Computed values

r2SCAN+rVV10 predicts that a freestanding ZrO2 membrane with (001) faces and 6 cation layers, derived from the tetragonal P42/nmc polymorph (reference cell for hkl: 3.6 × 3.6 × 5.2 Å, O → NH substitutions per face: 1 per 26 Å²) (remark: not checked against measurements) has a mean bond length in cation plane 1 from each surface, averaged over both sides of 2.081 angstrom, a mean bond length in cation plane 2 from each surface, averaged over both sides of 2.128 angstrom and a mean bond length in cation plane 3 from each surface, averaged over both sides of 2.142 angstrom.